{"compound": "hexagonal Mg (magnesium metal)", "space_group": "P63/mmc, no. 194", "system": "four-layer cubic inclusion on (0001), for the two interfaces together", "method": "LDA on r2SCAN geometries", "remark": "not checked against measurements", "fault energy [mJ/m²]": 82.8}